Computed values

Q: What does DFT-LDA give for AsFSe5 [P1] (remark: doubtful: it includes the strain energy of another functional's geometry)?
A: The ΔHf is -0.31 eV/atom.

Q: What does DFT-LDA give for tetragonal GeS2 [I-42d]?
A: The calculated band gap Eg is 2.03 eV.
Experiment gives GeS2 (amorphous) an optical gap of 3.2 eV (298 K, approximate).

Task: estimate the DFT (PBEsol) result for AsRhTi [F-43m].
Answer: ΔHf -0.91 eV/atom

Q: What does r2SCAN+rVV10 give for NbRu3TaZr [P4mm]?
A: The density of states within about 0.2 eV of the Fermi energy is 0.839 states/eV per atom.

Task: estimate the HSE06 hybrid DFT result for BiSe4Ta [I41/a].
Answer: ΔHf -0.39 eV/atom

Task: estimate the DFT-LDA result for delta′-NbN [P63/mmc] (+1.6% uniaxial strain along [0001], other dimensions held).
Answer: density of states within about 0.2 eV of the Fermi energy 0.203 states/eV per atom, avg. Fermi velocity vF 4.531 10⁵ m/s, E_strain 5.073 meV atom⁻¹ and uniaxial stress (tension positive) 10.52 GPa

Q: What does DFT (PBEsol) give for BCNbZr [P4/mmm]?
A: The atomic volume is 12.3 Å³/atom.

Q: What does PET-OMat-S (machine-learned potential) give for AsK4Na2P [P-6m2] (on the lattice of K4Na2PSb)?
A: The softest optical mode frequency at q = 0 (negative if unstable) is 56.63 cm-1.